[r²SCAN+D3(BJ)] Au5Ag(100) surface (space group Cmmm), 12.4 Å thick film: surface energy γ = 1.44 J/m2
[DFT-PBEsol] BiGaSe3 (space group P21/m), (010) surface, 11.7 Å film (remark: doubtful: the cells may differ in a second way, such as a distortion that only some of them made, so their differences needn't come from the stated change): surface energy γ = 0.26 J/m2
[DFT (LDA)] LaRhGa3(100) surface (space group I4mm), 8.6 Å thick film (remark: doubtful: it includes the strain energy of another functional's geometry): surface energy γ = 1.34 J/m2
[DFT (LDA)] Mg3Ga(11-20) surface (space group P-6m2), 9.5 Å thick film (remark: doubtful: it includes the strain energy of another functional's geometry): surface energy γ = 0.82 J/m2
[HISS+SOC] Nb2W3Mo4(10-10) surface (space group P-3m1), 7.7 Å thick film (remark: doubtful: it includes the strain energy of another functional's geometry): surface energy γ = 3.80 J/m2
[DFT-PBEsol] TiTaNbIr(110) surface (space group F-43m), 11.2 Å thick film: surface energy γ = 2.67 J/m2
[DFT-PBEsol] Na2SrCoO4 (space group I-4), (100) surface, 8.5 Å film: surface energy γ = 0.82 J/m2
[MACE-MPA-0 (machine-learned potential)] LuBiO2(11-20) surface (space group R-3m), 5.1 Å thick film: surface energy γ = 1.12 J/m2
[vdW-DF-C09] FeCoPdNi(110) surface (space group P4mm), 3.6 Å thick film (remark: doubtful: it includes the strain energy of another functional's geometry): surface energy γ = 2.63 J/m2
[r²SCAN+rVV10] YCoSn(100) surface (space group Pnma), 7.2 Å thick film: surface energy γ = 1.64 J/m2
[DFT-PBEsol] AgCl(100) surface (space group P42/mnm), 3.5 Å thick film: surface energy γ = 0.10 J/m2
[r²SCAN+D3(BJ)-ATM+SOC] Sr2TeH2(100) surface (space group I4/mmm), 12.3 Å thick film (remark: doubtful: it includes the strain energy of another functional's geometry): surface energy γ = 1.00 J/m2
[N12-SX] Al2Si2O7(010) surface (space group P21/c), 4.7 Å thick film (remark: doubtful: it includes the strain energy of another functional's geometry): surface energy γ = 0.90 J/m2
[BLYP] YPt2Ge(001) surface (space group Pnma), 8.3 Å thick film (remark: doubtful: it includes the strain energy of another functional's geometry): surface energy γ = 0.90 J/m2
[DFT (LDA)] B2 CsH(110) surface, 15.8 Å thick film (remark: doubtful: it includes the strain energy of another functional's geometry): surface energy γ = 0.25 J/m2
[DFT-HSE06] LaZr8(001) surface (space group I4/mmm), 9.0 Å thick film (remark: doubtful: it includes the strain energy of another functional's geometry): surface energy γ = 1.33 J/m2
[PET-MAD-S 1.6 (machine-learned potential)] YSi2 (space group P6/mmm), (10-11) surface, 15.7 Å film: surface energy γ = 0.67 J/m2
[MS1] Ga2AlB2P5(010) surface (space group Cm), 7.1 Å thick film (remark: doubtful: it includes the strain energy of another functional's geometry): surface energy γ = 0.89 J/m2
[HISS] CaP4(010) surface (space group P21/c), 10.3 Å thick film (remark: doubtful: it includes the strain energy of another functional's geometry): surface energy γ = 0.92 J/m2
[MACE-MPA-0 (machine-learned potential)] Nb3V3Pt2 (space group R32), (10-10) surface, 10.1 Å film: surface energy γ = 2.28 J/m2
[DFT (LDA)] RbKS(110) surface (space group Pnma), 10.6 Å thick film (remark: doubtful: it includes the strain energy of another functional's geometry): surface energy γ = 0.41 J/m2
[DFT-HSE06] V4N3 (space group I4/mmm), (100) surface, 10.1 Å film (remark: doubtful: it includes the strain energy of another functional's geometry): surface energy γ = 1.38 J/m2
[DFT-PBEsol] Pd8CuGe2(001) surface (space group Immm), 5.7 Å thick film: surface energy γ = 1.67 J/m2
[DFT (LDA)] Zr3CoGe2(001) surface (space group Pnma), 10.4 Å thick film (remark: doubtful: it includes the strain energy of another functional's geometry): surface energy γ = 1.94 J/m2